Crystal	Space group	Theory	Remark	Formation energy from the elements [eV atom⁻¹]
La4 Mg3 Sn4 Zn1	C2/m	r2SCAN meta-GGA	-	-0.7
Ga2 Li2 S3 Se1	C2	AM05	doubtful: it includes the strain energy of another functional's geometry	-1.0
Pb3 Se5 Sn2	Immm	GAM	doubtful: it includes the strain energy of another functional's geometry	-0.4
InGaAl2P2Sb2	Cm	PET-OMAD-S (machine-learned potential)	-	-0.2